Calculated properties

According to r2SCAN+D3(BJ), Te2Se in P63mc (+3% uniaxial strain along [0001]) has an average electron effective mass of 0.13 mₑ.

According to LDA, Ti3SiC in Pm-3m, #221 has a ΔEf of -0.7 eV atom⁻¹.

According to r2SCAN, HfZr4CN4 in R3m, #160 (uniaxially strained by +1% along [1-100]) has a calculated E_gap of 0.0 eV.

According to LAK, MgMnPt2N in P4/mmm, #123 (remark: not the ground state; doubtful) has a ΔEf of -0.2 eV atom⁻¹.

According to LAK, TaTcIrAl in P42/mmc, #131 has a N(E) within ~0.2 eV of EF of 0.082 states/eV per atom.

According to r2SCAN, NbPtCo2 in Amm2, #38 (remark: doubtful) has an atomic volume of 13 Å^3/atom.

According to optB86b-vdW, MnW5 in Cmmm, #65 (spin-paired calculation) (remark: doubtful: it includes the strain energy of another functional's geometry) has a ΔE vs. FM start of 28.18 meV per Mn atom.

At the PET-MAD-S 1.6 (machine-learned potential) level, Sr3WO6 in Fm-3m shows an atomic volume of 15 Å^3/atom.

According to PBEsol, TaCo2Al in Fm-3m, #225 (-0.5% biaxial strain parallel to (001)) has an atomic volume of 13 Å^3/atom.

According to LDA+U, C3H6MoN2O6 in P21/m, #11 has a calculated E_gap of 2.8 eV.

According to HSE06+D3(BJ), C4H16Cl6N2Pt in Immm (-2.4% uniaxial strain along [100], other dimensions held) (remark: doubtful) has a harmonic average of the effective mass of holes over crystal directions of 5.499 mₑ.

According to PET-OMAD-S (machine-learned potential), MgAl10O16 in R3m, #160 (uniaxially strained by +0.8% along [1-100]) has a strain energy of 0.548 meV atom⁻¹ and a longitudinal stress in uniaxial tension (+) or compression (−) of 2.420 GPa.

According to r2SCAN, Ti2Mo in C2/m, #12 has a lattice parameter a of 9.655 angstrom, a b lattice parameter of 4.457 angstrom, a lattice constant c of 5.570 angstrom, a density of 6.496 g/cm³, an average nearest-neighbor distance ⟨dNN⟩ of 2.653 angstrom and a β (conventional cell) of 125.2 deg.

At the MS1 level, montroydite (HgO) in Pnma (-2.4% uniaxial strain along [010]) shows an average electron effective mass of 1.17 mₑ.

At the PBEsol level, Na2CAs2 in I4/mmm, #139 shows a harmonic average of the effective mass of holes over crystal directions of 0.315 mₑ and a median optical excitation energy of 2.002 eV.

At the RS-DDH level, Pb2Sn3O8 in C2/m, #12 (cell parameters taken from Ca2Sn3O8) shows a calculated Eg (direct) of 3.719 eV.